DFT results

a-InGaZnO4 (cooling rate 3 K/ps), In atom (bonded to 5 O; 2.82 Å from the defect) at an O vacancy (charge +2; the missing O was bonded to 2 In, 1 Ga and 1 Zn; nearest metals In at 2.0 Å, Zn at 2.1 Å, Ga at 2.3 Å, In at 2.8 Å and In at 2.8 Å) / HSE06 on r2SCAN geometries (remark: such values missed their lab check, which had only other elements; a learned potential made the glass; includes a lasting rearrangement of the glass) / ¹¹⁵In quadrupole coupling C_Q (eQV_zz/h): 90 MHz